{"compound": "HfZrCSi", "space_group": "P4/mmm", "method": "SevenNet-0 (machine-learned potential)", "volume [Å³/atom]": 16.7}
{"compound": "tetragonal Nb2W2CN", "space_group": "P4mm", "method": "PET-MAD-S 1.6 (machine-learned potential)", "bulk modulus [GPa]": 266}